DFT results

DFT-PBE predicts that Pb2ZnO3 [Immm] has a hole effective mass (harmonic mean over directions) of 0.320 m₀.
rev-vdW-DF2 gives ordered SnS0.5Se0.5 [Amm2] (keeping the Pb2SSe lattice) (remark: doubtful) a hole effective mass (harmonic mean over directions) of 0.234 m₀.
TPSS gives ScPb2NbO6 [Pmm2] (uniaxial [010] strain of -0.8%) (remark: doubtful) a hole effective mass (harmonic mean over directions) of 0.548 m₀.
mBJ predicts that sodium lanthanum titanate [I-42m] (remark: doubtful) has a hole effective mass (harmonic mean over directions) of 2.173 m₀.
LDA+SOC gives zinc-blende CdS [F-43m] (at 4 GPa) a hole effective mass (harmonic mean over directions) of 0.265 m₀. Experimentally, CdS (P63mc) at ambient pressure has a hole mass of 0.8 m_e (density-of-states).
DFT-PBEsol gives Sn2ZrHfO6 [Pmm2] (keeping the Ge2ZrHfO6 lattice) (remark: doubtful) a hole effective mass (harmonic mean over directions) of 0.465 m₀.
DFT (r2SCAN) predicts that Sn4SSeTe2 [Pm] has a hole effective mass (harmonic mean over directions) of 0.176 m₀.
DFT (r2SCAN) predicts that H12CuPbN2O6 [P-1] (remark: doubtful) has a hole effective mass (harmonic mean over directions) of 3.283 m₀.
PW91 gives lutetium orthoniobate [P-4m2] (pressurized to 16 GPa) a hole effective mass (harmonic mean over directions) of 1.316 m₀.
r²SCAN+D3(BJ) predicts that Ga2AlN3 [P3m1] has a hole effective mass (harmonic mean over directions) of 0.491 m₀.
optB88-vdW gives elemental silicon [C2/m] (uniaxial [100] strain of +2.4%) a hole effective mass (harmonic mean over directions) of 0.254 m₀. In the lab, unstrained Si (Fd-3m) shows a hole mass of 0.537 m_e.
DFT-PBEsol predicts that Pb2SnTiO6 [Fm-3m] has a hole effective mass (harmonic mean over directions) of 0.530 m₀, an isotropic shear modulus μ (Hill approximation) of 46.31 GPa, a Young's modulus E in the Hill approximation of 127.7 GPa, a stiffness matrix element C11 of 296.7 GPa and a stiffness matrix element C12 of 116.3 GPa.